Within SG4, RbNaMg2P2 [P4mm] is found to have a lowest optical phonon at the zone centre (negative if imaginary) of 85.76 cm⁻¹.
Bi2EuMn2 [#164] was studied in DFT-PBEsol (remark: not the ground state), where its lowest optical phonon at the zone centre (negative if imaginary) equals 41.55 cm⁻¹.
In2N6Sc3Y [#156] was studied in DFT-r2SCAN, where its lowest optical phonon at the zone centre (negative if imaginary) equals 78.09 cm⁻¹.
BeMg3S2Se2 [#160] was studied in r2SCAN+D3(BJ), where its lowest optical phonon at the zone centre (negative if imaginary) equals 38.12 cm⁻¹, its mean electronic relative permittivity equals 4.316, its long-wavelength refractive index (mean over directions) equals 2.078 and its birefringence (extraordinary less ordinary index) equals -0.019.
Within DFT-PBEsol, BaPt2ScZn [#119] is found to have a lowest optical phonon at the zone centre (negative if imaginary) of 81.56 cm⁻¹, a resistivity from phonons at 300 K (in the basal plane) of 32.90 μΩ cm, a resistivity from phonons at 300 K (along c) of 24.36 μΩ cm, an electron-phonon coupling constant λ of 0.292 and an electrons' mean free path at 300 K of 6.883 nm.
When unstrained Ta2O5 (phase not stated) is measured, the electronic permittivity is 4.84 (refractive index squared) and the refractive index is 2.24 (single crystal, at 514.5 nm). Within DFT-r2SCAN, Ta2O5 [C2/m] (+2% biaxial strain in the (100) plane, other dimensions held) is found to have a lowest optical phonon at the zone centre (negative if imaginary) of 126.4 cm⁻¹, a mean electronic relative permittivity of 3.505 and a long-wavelength refractive index (mean over directions) of 1.872.
AlBeGaSe4 [#82] (+0.8% (001) biaxial strain) was studied in DFT-r2SCAN, where its lowest optical phonon at the zone centre (negative if imaginary) equals 97.39 cm⁻¹.
Within DFT-PBEsol, GaB2N2P [I-4m2] (at 3 GPa) is found to have a lowest optical phonon at the zone centre (negative if imaginary) of 221.5 cm⁻¹, a mean lattice thermal conductivity at 300 K of 61.15 W/(m K), a lattice thermal conductivity across the c axis at 300 K of 72.17 W/(m K) and a mean lattice thermal conductivity at 300 K with a single isotope of each element of 65.36 W/(m K).
B5As2Sb3 [Imm2] was studied in DFT-r2SCAN, where its lowest optical phonon at the zone centre (negative if imaginary) equals 107.1 cm⁻¹.
Within PET-OMat-S (machine-learned potential), Co2Mo2NiPt [#123] is found to have a lowest optical phonon at the zone centre (negative if imaginary) of 82.65 cm⁻¹.
P2Sr3 [#164] was studied in DFT-PBEsol, where its lowest optical phonon at the zone centre (negative if imaginary) equals 106.4 cm⁻¹.
AgNO3 [#167] was studied in DFT-r2SCAN, where its lowest optical phonon at the zone centre (negative if imaginary) equals -44.49 cm⁻¹.
Within GFN1-xTB (tight binding), AlAs5BGa3 [#160] is found to have a lowest optical phonon at the zone centre (negative if imaginary) of 32.27 cm⁻¹.
Within PET-MAD-S 1.6 (machine-learned potential), IrMgRuTi [#216] (under biaxial strain of +2% in the (111) plane, other dimensions fixed) is found to have a lowest optical phonon at the zone centre (negative if imaginary) of 157.2 cm⁻¹.
Within PET-OMAD-S (machine-learned potential), PtSnZr [#216] (-1.5% [001] uniaxial strain) is found to have a lowest optical phonon at the zone centre (negative if imaginary) of 166.0 cm⁻¹.
Within PET-MAD-S 1.6 (machine-learned potential), Nb4N5 [I4/m] (-1.6% biaxial strain in the (001) plane) is found to have a lowest optical phonon at the zone centre (negative if imaginary) of 136.1 cm⁻¹.